DFT results

| crystal | symmetry | case | functional | remark | result |
|---|---|---|---|---|---|
| AlNb2 | #140 | - | DFT-r2SCAN | - | a 6.336 Å; unit-cell edge length c 5.194 Å |
| NiPdFeCo | #10 | - | DFT-PBEsol | - | near-Fermi-level density of states (DOS, window half-width ≈ 0.4 eV) 0.914 states/eV per atom; spin polarization near the Fermi level -63.00 %; largest local spin magnetic moment μ_spin 2.832 μ_B |
| Ga3In3P2As4 | #6 | - | DFT-r2SCAN | - | speed of sound (longitudinal, polycrystalline) 4.817 km/s; transverse acoustic velocity v_T in polycrystalline form 2.735 km/s; Debye temperature derived from elastic moduli 311.2 K |
| SrMg2F6 | P-31m | - | BLYP | - | reciprocal of the direction-averaged inverse hole effective mass 5.747 mₑ |
| In3Y10Te3 | #189 | Te(Y)[0] (next to 3 In, 2 Te and 10 Y), cell size N_atoms = 32 | DFT-r2SCAN | - | avg. 1NN radial relaxation around the defect (+ outward, − inward) 0.031 Å; largest atomic shift in the host crystal 0.221 Å |
| CuLa2Si | #160 | - | DFT-r2SCAN | - | heat of formation -0.4 eV per atom |
| Ti3Hf2CN4 | #107 | - | PET-OMat-S (machine-learned potential) | without LO-TO splitting | ω_max(Γ) 654 1/cm |
| USiO4 | #88 | - | DFT-HSE06 | - | largest local spin magnetic moment μ_spin 1.704 μ_B |